First-principles data

Compound  Space group  Method  Shear modulus G [GPa]  E-modulus [GPa]
HfRu$_{3}$B  #221  DFT-r2SCAN  157  392
Rb$_{2}$Ga$_{4}$O$_{7}$  #162  DFT-r2SCAN  75  191
rhombohedral Y$_{2}$Ni$_{7}$  -  DFT-r2SCAN  64  169
La$_{3}$Co  #62  DFT-r2SCAN  13  33
lanthanum zinc pentaborate  #14  DFT-r2SCAN  74  192
NbSeS  P-3m1  r2SCAN+rVV10  28  71
Li$_{4}$Sr$_{3}$Si$_{2}$N$_{6}$  #12  DFT-r2SCAN  67  164
Cu$_{7}$GaAl$_{4}$  #2  DFT-r2SCAN  70  179